C14H18Cl2N2O2Pd (P21/c) by r2SCAN+rVV10 -> m*<sub>DOS</sub> (electrons) 6.4 m_0, effective density of states in the conduction band at 300 K 4.1e+20 cm⁻³, CB1–CB2 separation 0.00 eV, m<sub>h</sub>* 6.3 m_0, valence band DOS mass 6.8 m_0, effective density of states at the valence band edge at 300 K 4.5e+20 cm⁻³
Cl8 Mn1 Pu1 Tl2 (P2/m) by r2SCAN+U+rVV10 -> m*<sub>DOS</sub> (electrons) 13 m_0, effective density of states in the conduction band at 300 K 1.1e+21 cm⁻³, energy difference from the first conduction band to the next with the same spin 0.11 eV, m<sub>h</sub>* 2.3 m_0, valence band DOS mass 2.1 m_0, effective density of states at the valence band edge at 300 K 7.5e+19 cm⁻³
Li4 Mo1 Ni1 O6 (C2) by r2SCAN+U -> m*<sub>DOS</sub> (electrons) 2.4 m_0, effective density of states in the conduction band at 300 K 9.2e+19 cm⁻³, energy difference from the first conduction band to the next with the same spin 0.21 eV, absolute energy difference between the majority- and minority-spin conduction band edges 0.09 eV, m<sub>h</sub>* 2.7 m_0, valence band DOS mass 2.2 m_0
Ba2Mn2Sb2O (P63/mmc) by r2SCAN+rVV10 -> m*<sub>DOS</sub> (electrons) 1.0 m_0, effective density of states in the conduction band at 300 K 2.6e+19 cm⁻³, energy difference from the first conduction band to the next with the same spin 0.00 eV, m<sub>h</sub>* 0.92 m_0, valence band DOS mass 1.9 m_0, effective density of states at the valence band edge at 300 K 6.4e+19 cm⁻³